First-principles data

Within r2SCAN, hexagonal Al5Mn [P-62m] is found to have a V/N of 14.0 Å^3/atom. VP4 [C2/c] (-1.6% biaxial strain in the (100) plane) was studied in r2SCAN, where its V/N equals 15.4 Å^3/atom. hexagonal Pd2Si3 [P6_3/mmc] (-1.2% uniaxial strain along [0001]) was studied in r2SCAN, where its V/N equals 15.7 Å^3/atom. rhombohedral discandium trisulfide [R-3c] was studied in PBEsol, where its V/N equals 20.6 Å^3/atom. tetragonal V2YLaO8 [I-4] was studied in r²SCAN0, where its V/N equals 12.4 Å^3/atom. Within LDA, tetragonal AgKH2F4 [I422] is found to have a V/N of 11.1 Å^3/atom. rhombohedral KFrF2 [R-3m] was studied in PBEsol, where its V/N equals 23.3 Å^3/atom. Within PBEsol, Ta2TiNb3 [R-3m] is found to have a V/N of 17.7 Å^3/atom.